Computed values

Ti$_{8}$Al$_{3}$ in C2/m, No. 12, neutral Al vacancy (V$_{Al}$) (next to 12 Ti), 33-atom simulation cell, Al-rich chemical potentials
functional: r²SCAN+rVV10
formation enthalpy: 3.8 eV

damiaoite (PtIn$_{2}$), Ta substituting for In (Ta$_{In}$), 1 of 16 replaced
functional: r2SCAN meta-GGA
substitution energy: 0.9 eV

Mg$_{2}$ZnSi(010) in Amm2, No. 38, film thickness 5.8 Å
functional: HSE06 hybrid DFT
DOS near E$_{F}$ (about ±0.2 eV): 0.326 states/eV per atom

AgNiO$_{2}$ (silver nickel oxide) in C2/m, No. 12, (100) slab, film thickness 10.4 Å
functional: DFT (PBEsol)
net magnetic moment μ: 0.2 Bohr magnetons per atom

SrPd$_{3}$Au$_{2}$ in P6/mmm, No. 191, neutral Pd interstitial (Pd$_{i}$), 36-atom cell, chemical potentials of the pure elements
functional: PET-OMat-S (machine-learned potential)
formation enthalpy: 0.6 eV

Hf$_{6}$PtSn in Pm$\bar{3}$, No. 200, Ag substituting for Pt (Ag$_{Pt}$), 1 of 4 replaced
functional: r2SCAN meta-GGA
a: 5.485 Å
average nearest-neighbor distance at the 12-coordinate dopant site: 3.104 Å
change in average atomic volume: 0.761 %

In$_{2}$Al$_{2}$AsSb$_{3}$(010) in P1, No. 1, film thickness 8.8 Å
functional: DFT (PBEsol)
E$_{vac}$ − E$_{VBM}$: 4.8 eV

Rh$_{6}$B$_{2}$Sn$_{3}$Bi$_{2}$ in P$\bar{6}$2m, No. 189, Ag substituting for Rh (Ag$_{Rh}$), 1 of 12 replaced
functional: TM
DOS near E$_{F}$ (about ±0.4 eV): 0.456 states/eV per atom